{"compound": "BaO2", "space_group": "Cmcm", "system": "-3.6% uniaxial strain along [010]", "method": "HSE06 hybrid DFT", "calculated band gap E_g [eV]": 4.30}
{"compound": "Nb3CuN", "space_group": "Pm-3m, No. 221", "method": "PBEsol+DMFT", "calculated band gap E_g [eV]": 0.00}
{"compound": "Pt2Pd3", "space_group": "I4/mmm", "system": "+1.5% biaxial strain in the (110) plane, other dimensions held", "method": "HSE06 hybrid DFT", "calculated band gap E_g [eV]": 0.00}
{"compound": "Pb2TiHfO6", "space_group": "P4mm, No. 99", "method": "SCAN", "calculated band gap E_g [eV]": 2.11}
{"compound": "H", "space_group": "I4/mmm, No. 139", "system": "under 3 GPa", "method": "rVV10", "remark": "doubtful: two programs disagree under rVV10", "calculated band gap E_g [eV]": 7.58, "expt.": "H2 (solid, P63/mmc) at ambient pressure: band gap = 15.0 eV (solid molecular hydrogen)"}
{"compound": "Zr2Si2TeSe", "space_group": "P4mm, No. 99", "method": "WC", "calculated band gap E_g [eV]": 0.00}
{"compound": "Li3As", "space_group": "Pm-3n", "system": "on the lattice of Li3P", "method": "HSE06 hybrid DFT", "calculated band gap E_g [eV]": 1.49}
{"compound": "MgZrN2", "space_group": "R-3m, No. 166", "system": "under biaxial strain of -1% in the (0001) plane", "method": "AM05", "calculated band gap E_g [eV]": 0.89}